When a surface Ru atom (bonded to 9 Ru, and to 2 C and Ru of the adsorbate; 0.2 Å above the adsorbate-free surface's top heavy atom) beside reacted (benzene)(1,3-cyclohexadiene)ruthenium (split into C12H13Ru (on Ru) and H (on Ru)) on bare Ru(0001) slab (adsorbed at an areal density of 0.99/nm²) is calculated with r2SCAN+rVV10 (remark: other products may be lower), the smallest bond length d(Ru–Ru) is 2.69 Å, the d_max(Ru–Ru) is 2.77 Å, the shortest Ru–C bond length to the adsorbate is 2.14 Å, the longest Ru–C bond length to the adsorbate is 2.20 Å and the ruthenium–ruthenium bond length to the adsorbed species is 2.84 Å.